- CoF2·2H2O in P-1: r²SCAN+U+rVV10 shifted to the HSE06 gap onset of direct absorption at 1 per μm 5.26 eV, computed onset above band gap 0.16 eV, onset of direct absorption at 10 per μm 7.37 eV, direct absorption at 589 nm 0.00 per μm, efficiency of an ideal solar cell 0.5 μm thick by direct absorption 0.0 %
- tetragonal Ca3Pd5Al2 intermetallic in P4/mbm: r²SCAN electrons per atom (filled shells, Pd 4d) 9.5, band centre from the Fermi level (filled shells, Pd 4d) -3.25 eV, electrons per atom (filled shells, Al 3p) 2.3, band centre from the Fermi level (filled shells, Al 3p) -3.23 eV
- monoclinic Ni2Pd8Al intermetallic in C2/m: r²SCAN mean Bader basin volume (Ni) 11.1 Å³, mean Bader basin volume (Pd) 15.8 Å³, mean Bader basin volume (Al) 6.8 Å³
- cubic Ir2CuGa intermetallic in Fm-3m: r²SCAN interband ε2 (3 eV) 13, interband ε2 (5 eV) 7.0
- trigonal Rb2Fe4O7 (rubidium iron oxide) in P-31m: r²SCAN+U hole mass (in the ab plane) 1.3 m_e
- BaRh3GeB in Cmcm: r²SCAN field gradient Vzz (Ba) -4.93 ×10²¹ V/m², field gradient's asymmetry (Ba) 0.55, quadrupole coupling size (Ba) 28.2 MHz, highest NQR line (Ba) 14.8 MHz, field gradient Vzz (Ge) -10.3 ×10²¹ V/m², field gradient's asymmetry (Ge) 0.10
- trigonal CsHgScF6 (cesium mercury scandium fluoride) in P312: r²SCAN formation energy -3.09 eV/atom
- monoclinic antimony arsenide (SbAs) in C2/m: r²SCAN+rVV10 electrons per atom (filled shells, Sb 5s) 1.8, band centre from the Fermi level (filled shells, Sb 5s) -9.13 eV, electrons per atom (filled shells, Sb 5p) 3.0, band centre from the Fermi level (filled shells, Sb 5p) -3.34 eV, electrons per atom (filled shells, As 4s) 1.8, band centre from the Fermi level (filled shells, As 4s) -11.00 eV
- triclinic Au8InSb2 (gold indium antimonide) in P-1: r²SCAN states at the Fermi level 0.31 per eV per atom
- rhombohedral Sc4Rh2Ga intermetallic in R-3m: r²SCAN mean Bader charge (Sc) 1.48 e, mean Bader charge (Rh) -2.39 e, mean Bader charge (Ga) -1.14 e
- YMn3Al4O12 in Im-3: r²SCAN+U shear modulus 149 GPa, Young's modulus 368 GPa, Poisson ratio 0.23, density 4.98 g/cm³, hydrostatic bulk modulus 229 GPa, universal anisotropy index 0.01
- monoclinic K3NaAg2P2 (potassium sodium silver phosphide) in Pm: r²SCAN+rVV10 electron effective mass 0.35 m_e